DFT results

r2SCAN+U predicts that Li2FeIn(P2O7)2 [P1] has a computed least direct gap of 3.09 eV.

HSE06 gives MgCdTe2 [Pmc21] a computed least direct gap of 2.42 eV, a computed band gap with spin-orbit coupling of 2.13 eV and a computed least direct gap with spin-orbit coupling of 2.13 eV.

r2SCAN+rVV10 gives CsTl2In3Br6 [C2/m] a computed least direct gap of 2.27 eV and a computed band gap with spin-orbit coupling of 2.00 eV.

HSE06 predicts that Li4PtGeO6 [C2] has a computed least direct gap of 4.48 eV, a computed band gap with spin-orbit coupling of 4.34 eV and a computed least direct gap with spin-orbit coupling of 4.45 eV.